DFT results

1. Al3AsSb2(10-10) surface [P63mc, No. 186], 7.3-Å-thick slab: HSE ⟨d_NN⟩ 2.532 Å, slab thickness d between the centres of the outermost atoms 5.587 Å, smallest interatomic separation 2.363 Å
2. CsRbHOCl [Cm], neutral Cl vacancy, 30-atom cell, from the pure elements: N12 (remark: doubtful: it includes the strain energy of another functional's geometry) defect formation enthalpy ΔH_f 4.37 eV
3. Mg2Si (dimagnesium silicide) [Fm-3m, No. 225], substitutional chromium on the magnesium site, sublattice concentration 1/32: r²SCAN a 6.325 Å, average distance from the dopant site to its 4 nearest neighbors 2.690 Å, volumetric strain based on volume per atom -0.612 %
4. Pt5InGe [P4/mmm], Ag substituting for Pt (12-fold site), 1 in 20: r²SCAN density of states within about 0.4 eV of the Fermi energy 0.342 states/eV per atom
5. CaPdNiP2, film, in (100) orientation,, ≈8-Å-thick layer: HSE theoretical bandgap 0.00 eV
6. RbMnVBr6 [P312, No. 149], neutral vanadium self-interstitial, 27 atoms/cell: HSE spin polarization P close to the Fermi level 100 %, M_tot per cell 26 Bohr magnetons, maximum local spin moment 4.633 Bohr magnetons
7. SnGe6Si [P3m1, No. 156], substitutional arsenic on the germanium site (site 8 of 12), sublattice concentration 1/36: vdW-DF2 ΔE_sub 0.08 eV
8. Ba5SnS6 [C2/m, No. 12], neutral argon interstitial, relative to the pure elements, supercell of 36 atoms: GGA-PBEsol defect formation enthalpy ΔH_f 2.50 eV
9. NbCo3Ni3Al [Amm2], neutral Co vacancy (site 2 of 2), 32-atom cell, from the pure elements: HSE (remark: doubtful: it includes the strain energy of another functional's geometry) defect formation enthalpy ΔH_f 1.15 eV
10. Mg3Y3Cu2Ga [P31m, No. 157], neutral gallium antisite on the yttrium site, 27 atoms/cell: GGA-PBEsol density of states within about 0.4 eV of the Fermi energy 0.671 states/eV per atom
11. CsCl-type IrAl: r2SCAN-L (remark: doubtful) density of states within about 0.4 eV of the Fermi energy 0.375 states/eV per atom
12. MnNiGe(001) surface [Pnma, No. 62], 14.0-Å-thick slab: r²SCAN theoretical bandgap 0.00 eV
13. ferroelectric lithium metatantalate [R3c, No. 161], substitutional gallium on the tantalum site, 25% Ga substitution: r²SCAN M_tot per cell 2 Bohr magnetons, maximum local spin moment 0.612 Bohr magnetons
14. Cs2CuMnCl6 [I4/mmm], (100) surface, 3.6 Å film: PBEsol+SOC (remark: doubtful: it includes the strain energy of another functional's geometry) E_surf 0.15 J m⁻²
15. SrN6(010) surface [Fddd, No. 70], 11.5-Å-thick slab: LDA valence band maximum below the vacuum level 5.99 eV
16. LaOH [F-43m], (110) surface, 7.9 Å film: HSE12s valence band maximum below the vacuum level 5.14 eV